DFT results

Compound & Space group & Case & Functional & Remark & Result \\
\hline
ruthenium cobalt zinc silicide (RuCoZnSi) & No. 216 & - & SevenNet-l3i5 (machine-learned potential) & - & formation energy -0.31 eV/atom \\
Pb$_{2}$SSe$_{2}$Sn$_{2}$Te & P4/mmm & m/n superlattice, m = 1, n = 1 & rev-vdW-DF2 & - & formation energy -0.51 eV/atom \\
HfSeTe & - & sheet, two layers, turned 180°, Te over Hf & LDA & - & electronic density of states near the Fermi level (within about 0.2 eV) 0.239 states/eV per atom \\
indium aluminum gallium nitride (In$_2$AlGaN$_4$) & No. 6 & superlattice with 1/1 periodicity & GGA-PBEsol & - & crystal density 6.094 g/cm^3; average distance from each atom to its closest neighbor 1.973 Å; a 5.414 Å; b lattice parameter 3.316 Å; unit cell dimension c 5.803 Å; β (conventional cell) 90.06 deg \\
BP & - & 2D form, bilayer, 180° twist, B on top of B & revTPSS & - & CBM depth below vacuum 4.63 eV \\
intermetallic CrFe & No. 129 & superlattice with 2/2 periodicity & SevenNet-0 (machine-learned potential) & not the ground state & VRH shear modulus G 72.68 GPa; E$_{VRH}$ 198.2 GPa; Poisson's ratio (Voigt–Reuss–Hill average) 0.363; polycrystalline longitudinal sound velocity 6.645 km s⁻¹; S-wave velocity of the polycrystalline material 3.078 km s⁻¹; elastic Debye temperature θ$_D$ 455.0 K \\
hafnium selenide (HfSe$_2$) & - & 2D form & PBE+D3(BJ) & - & CBM depth below vacuum 5.47 eV \\
La$_2$MnCoSiGe & No. 25 & superlattice with 1/1 periodicity & BLYP & doubtful: it includes the strain energy of another functional's geometry & formation energy -0.37 eV/atom \\